## CaPtW₃O₁₂ (R3̄)
DFT (r2SCAN) results
calculated bandgap energy: 2.51 eV